DFT results

With HSE06 hybrid DFT, we obtain for aluminum-site lanthanum complexed with an oxygen vacancy defect ($\mathrm{La_{Al}}$–$\mathrm{Vac_{O}}$) in α-Al$_2$O$_3$ (R-3c) (global-minimum configuration found for each charge state) (remark: the supercell may bias an open shell's anisotropy; not checked against measurements) a dE_f/dε_∥ ((001) biaxial strain, tension positive, charge state +1, E$_F$ = E$_{VBM}$) of -366 meV/%, a dE_f/dε for uniaxial stress ∥ [100] (ε > 0 in tension, q = +1, E$_F$ = E$_{VBM}$, min. over orientations) of -155 meV/% and a strain coefficient of the formation energy (tension positive) for uniaxial loading along [100] with free lateral relaxation, most positive over orientations, charge +1, Fermi level at E$_V$ of -91 meV/%.
Calculations on a Ga atom (with a share of the trapped electrons; neighbours O at 1.88, 1.88 and 1.90 Å; nearest metal In at 2.68 Å; 1.61 Å from the defect) at an O vacancy holding one H (charge -1; as H on metal; the missing O was bonded to 1 In and 2 Ga; nearest metals Ga at 1.6 Å, In at 1.7 Å, Ga at 2.1 Å, In at 3.5 Å and In at 3.6 Å) in a-In–Ga–Zn–O with cation ratio In:Ga:Zn = 4:1:1 with LAK ΔSCF on r2SCAN geometries (remark: not checked against measurements; a learned potential made the glass; it may ionize in a larger cell; metals trap two of the electrons, and in HSE06 such forms are almost never as stable as charge +1; without the cell's charged background, about 0.2 eV higher per unit of positive charge) yield an E$_B$(Ga 2p) − ⟨E$_B$(Ga 2p, defect-free film)⟩ of -0.66 eV.